Simulation summary

SiGeS4 (Pbcm), 2/2 superlattice by PBE+D3(BJ) => reciprocal of the direction-averaged inverse hole effective mass 1.591 mₑ
AlGaN2 (Pmc21) by PBE => reciprocal of the direction-averaged inverse hole effective mass 0.596 mₑ
GaIn3TeSeS2 (P3m1), 1/1 superlattice by SCAN => reciprocal of the direction-averaged inverse hole effective mass 0.279 mₑ
CaBrCl (P21212), 2/2 superlattice by LDA => reciprocal of the direction-averaged inverse hole effective mass 1.083 mₑ
SnGe3S2Se2 (Pm) by r²SCAN+rVV10 => reciprocal of the direction-averaged inverse hole effective mass 0.395 mₑ
SnCsBrI2 perovskite (P4/mmm) by LAK => reciprocal of the direction-averaged inverse hole effective mass 0.035 mₑ
Zn3Hg2CdSe3S3 (Cm), 1/1 superlattice by r2SCAN => reciprocal of the direction-averaged inverse hole effective mass 0.194 mₑ
CsRbBr2 (P4/mmm), 2 + 2 superlattice by r2SCAN (remark: doubtful) => reciprocal of the direction-averaged inverse hole effective mass 1.478 mₑ
GaInPAs (P-4m2), 2/2 superlattice by PBEsol => reciprocal of the direction-averaged inverse hole effective mass 0.078 mₑ, polycrystalline shear modulus in the Voigt-Reuss-Hill approximation 36.44 GPa, Young's modulus (Voigt–Reuss–Hill average) 92.77 GPa, c11 123.7 GPa, c12 27.83 GPa, c13 51.56 GPa
ScGaAlBP4 (Pm), 1 + 1 superlattice by PBE (remark: doubtful) => reciprocal of the direction-averaged inverse hole effective mass 0.869 mₑ
AgNaSe (P4/mmm), 2/2 superlattice by r2SCAN => reciprocal of the direction-averaged inverse hole effective mass 0.383 mₑ
chalcopyrite ZnGeP2 (I-42d) by PBE => reciprocal of the direction-averaged inverse hole effective mass 0.177 mₑ [experiment: hole mass 0.5 m_e (260 to 430 K, transport)]
ZnMgPI (Pc), 2/2 superlattice by WC (remark: doubtful) => reciprocal of the direction-averaged inverse hole effective mass 0.317 mₑ
Na2Cs2TeS (P4mm), 1/1 superlattice by rSCAN => reciprocal of the direction-averaged inverse hole effective mass 1.149 mₑ
GaInP2 (Pmc21), 1/1 superlattice by PBEsol => reciprocal of the direction-averaged inverse hole effective mass 0.151 mₑ
SnHfCl8 (P2), 1/1 superlattice by r²SCAN+D3(BJ) (remark: doubtful) => reciprocal of the direction-averaged inverse hole effective mass 2.360 mₑ